Computed values

| Crystal | Space group | System | Functional | Remark | Result |
|---|---|---|---|---|---|
| Ga2NP | P-4m2 | - | PBEsol | - | calculated highest occupied to lowest unoccupied eigenvalue gap 0.000 eV |
| (1 1 0) B2 AlCo surface | - | thickness t = 12.0 Å | LDA | - | D(E) averaged from about 0.2 eV below to about 0.2 eV above E_F 0.529 states/eV per atom |
| α-Cs3Sb2Cl9 | P321, trigonal | Bi_Sb center, 1-in-4 replacement | PBE | doubtful: it includes the strain energy of another functional's geometry | substitution energy -0.42 eV |
| Cd2SO | P4/mmm | - | LDA | doubtful: it includes the strain energy of another functional's geometry | excess enthalpy over a mechanical mixture of Fm-3m CdO and Fm-3m CdS 184.6 meV per atom |